First-principles data

Sn3Sb4 in I-43d, at 3 GPa by PBE (remark: doubtful: it includes the strain energy of another functional's geometry) -> enthalpy difference with respect to the P63/m structure 1.310 meV/atom